Compound & Symmetry & Case & Functional & Lowest q = 0 optical phonon frequency ν$_{opt}$ (minus sign if imaginary) [1/cm] \\
\hline
orthorhombic Si$_4$GeSn$_3$ & Cmm2 & +4.5% biaxial (001) strain at constant perpendicular cell length & PET-MAD-S 1.6 (machine-learned potential) & 70.89 \\